Computed values

According to r²SCAN, Li6GaAl(O2)8 (space group C2/m, #12) has a maximum atomic magnetic moment μ_max of 0.28 Bohr magnetons, a Js of 0.22 T, an absolute spin polarisation at the Fermi level of 100 % and an E(lowest non-FM order) − E(FM) of 11 meV per magnetic atom.
At the HSE level, Gd7HfV7SiO32 (space group Fmm2, #42) (remark: the magnetic order is undecided) shows a maximum atomic magnetic moment μ_max of 6.91 Bohr magnetons, a Js of 0.13 T and an E(lowest non-FM order) − E(FM) of -1 meV per magnetic atom.
At the r²SCAN level, RbTi5O8 (space group Cm) (remark: the magnetic order is undecided) shows a maximum atomic magnetic moment μ_max of 0.65 Bohr magnetons, a Js of 0.13 T, an absolute spin polarisation at the Fermi level of 97 % and an E(lowest non-FM order) − E(FM) of 0.0 meV per magnetic atom.
At the r2SCAN+rVV10 level, AgCoTe4 (space group P21/c, #14) shows a maximum atomic magnetic moment μ_max of 0.79 Bohr magnetons, a Js of 0.03 T, an absolute spin polarisation at the Fermi level of 50 % and an E(lowest non-FM order) − E(FM) of 19 meV per magnetic atom.